Q: What does DFT (r2SCAN) give for Sn6STe5 (space group P-3m1) (-4.5% biaxial strain parallel to (10-10))?
A: The computed band gap is 0.00 eV.

Q: What does DFT-PBEsol give for La2TaNbS8 (space group C2)?
A: The electron effective mass is 0.43 mₑ.

Q: What does DFT (r2SCAN) give for BeZn3Se2Te2 (space group Pmm2) (1.5 GPa)?
A: The unit cell dimension a is 4.045 Å, the unit-cell edge length b is 4.058 Å, the length of lattice vector c is 11.46 Å, the density is 5.456 g/cm3, the average nearest-neighbor distance is 2.450 Å and the min. Te–1NN distance is 2.442 Å.

Task: estimate the DFT-PBEsol result for GaAlP2 (space group R3m) (+1.5% biaxial strain parallel to (0001)).
Answer: wavenumber of the lowest-lying optical phonon at the Brillouin zone centre (negative if imaginary) 90.59 cm^-1

Task: estimate the MACE-MPA-0 (machine-learned potential) result for Pb2Ge3C (space group Cm) (4 GPa) (remark: without LO-TO splitting).
Answer: ω_max(Γ) 558 cm^-1

Task: estimate the hybrid DFT (HSE06) result for AgCu8 (space group I4/mmm) (+0.8% biaxial strain in the (001) plane).
Answer: computed band gap 0.00 eV

Task: estimate the r²SCAN+rVV10 result for Au6BSn2 (space group Fm-3m).
Answer: DOS near EF (about ±0.2 eV) 0.296 states/eV per atom

Q: What does DFT-PBEsol give for BaGa2O4 (space group C2)?
A: The static εr is 12.1.

Q: What does GLLB-SC give for NaSe (space group R3m)?
A: The computed band gap is 1.52 eV.

Q: What does DFT-PBEsol give for CsRbCa2Sb2 (space group P4mm)?
A: The formation energy per atom is -0.82 eV/atom.

Q: What does DFT-PBEsol give for Ba3SnTi2O9 (space group P-3m1)?
A: The wavenumber of the lowest-lying optical phonon at the Brillouin zone centre (negative if imaginary) is 85.40 cm^-1, the average high-frequency dielectric constant is 5.735, the long-wavelength index of refraction (isotropic average) is 2.395 and the extraordinary minus ordinary refractive index is -0.023.

Task: estimate the N12-SX result for Mg2ZnAs2 (space group P3m1).
Answer: computed band gap 1.10 eV

Task: estimate the vdW-DF-cx result for InGa2B2Sb5 (space group R3m).
Answer: computed band gap 0.00 eV

Task: estimate the DFT-PBEsol result for HfZrZnAg (space group P4mm) (constrained to the HfZrAuAg lattice).
Answer: DOS near EF (about ±0.2 eV) 0.390 states/eV per atom, ⟨vF⟩ 4.891 10⁵ m/s, ħω_p (directional average) 3.724 eV, intraband plasma energy for polarisation parallel to the basal plane 4.304 eV, c-axis unscreened plasma energy 2.132 eV and ⟨ρλ⟩ (orientational average) 19.55 10⁻¹⁶ Ω m²

Q: What does TM give for Pt4Pb (space group I4/m)?
A: The volume is 16.5 Å³/atom.

Task: estimate the DFT (r2SCAN) result for PtSi2 (space group Pnnm).
Answer: formation energy per atom -0.42 eV/atom